Crystal, Symmetry, Theory, Remark, Net moment [μB/atom]
trigonal Hf2CCl2, "P-3m1, #164", DFT (r2SCAN), -, 0.00
Ba6Gd2W3O18, R-3, DFT (r2SCAN), the magnetic order is undecided, 0.48